We ran scalar-relativistic r²SCAN on a pair of neutral Ar and Pt atoms in vacuum (lowest electronic state found, positive if the Pt end is positive) and found that its dipole moment (1.3 Å apart) is 1.37 D, its dipole moment (1.4 Å apart) is 1.07 D, its dipole moment (1.5 Å apart) is 0.72 D, its dipole moment (1.6 Å apart) is 0.36 D, its dipole moment (1.8 Å apart) is -0.25 D and its dipole moment (2 Å apart) is -0.66 D.
We ran ωB97X-D3(BJ) on gaseous HOSiH2OSiH2F and found that its dipole moment is 0.62 D.